{"compound": "ordered Sn0.25Ge0.75O2", "space_group": "#3", "method": "MS2", "theoretical band gap [eV]": 1.97}
{"compound": "Ag3AuS2", "space_group": "#155", "method": "HSE06@PBE", "theoretical band gap [eV]": 1.94}
{"compound": "Th8Cd3Cu", "space_group": "#89", "method": "r2SCAN", "theoretical band gap [eV]": 0.00}
{"compound": "Ga3Al2Sb5", "system": "(11-20) film, about 9 Å thick ({110} on the underlying cubic axes), with Bi for the outermost Sb", "method": "PBE", "theoretical band gap [eV]": 0.53}
{"compound": "YNbPd", "space_group": "I4mm", "system": "(110) surface, 9.1 Å film", "method": "PBEsol", "theoretical band gap [eV]": 0.00}
{"compound": "MgO", "system": "(001) film, about 8 Å thick, with Ni for the outermost Mg", "method": "PBEsol", "theoretical band gap [eV]": 0.00}
{"compound": "AgAlCl4", "space_group": "#12", "system": "two-dimensional structure, 1 layer", "method": "HSE06@PBE", "theoretical band gap [eV]": 4.78}
{"compound": "Al2NP", "space_group": "#156", "system": "(11-20) facet, 5.2 Å film", "method": "HSEsol", "theoretical band gap [eV]": 2.23}